- Nb<sub>2</sub>Ni in I4/mcm: HSE06 hybrid DFT density of states within about 0.2 eV of the Fermi energy 0.867 states/eV per atom
- ZrTi3Ni8 in Immm: EAM (force field) (remark: doubtful: it relaxed to a cell whose proportions differ from the given one's by over 8%) isotropic shear modulus μ (Hill approximation) 39.25 GPa, Hill Young's modulus E<sub>H</sub> 107.2 GPa, max. Γ phonon freq. (computed cell) 305.6 cm^-1, ΔH<sub>mix</sub> relative to TiNi<sub>2</sub> (I4/mmm) and ZrNi<sub>2</sub> (I4/mmm) -16.08 meV/atom, Poisson's ratio (Voigt–Reuss–Hill average) 0.366, polycrystalline longitudinal sound velocity 5.017 km/s
- Mg<sub>6</sub>Ir in Cmcm, Mn-for-Mg substitution (next to 1 Ir and 8 Mg), 1/36 substitution: r2SCAN meta-GGA length of lattice vector a 8.361 Å, lattice constant b 7.350 Å, length of lattice vector c 9.143 Å, ⟨d⟩ from the doped site to its 9 NNs 2.948 Å, relative change in volume per atom -0.663 %
- Ti5MoCu2 in I4/mmm, (100) surface, 11.1 Å film: HSE06 hybrid DFT (remark: doubtful: it includes the strain energy of another functional's geometry) surface energy γ 2.05 J m⁻²